At the DFT (PBEsol) level, monoclinic Ir2BiAsS2 [P2_1] (remark: doubtful) shows a me* of 0.57 m_0.
According to WC, monoclinic GaAl2P3 [Cc] (remark: doubtful) has a me* of 0.33 m_0.
According to optB88-vdW, monoclinic Ca2NbN3 [C2/c] has a me* of 0.52 m_0.
At the DFT (r2SCAN) level, Li6AsSb [P-6m2] shows a me* of 0.29 m_0.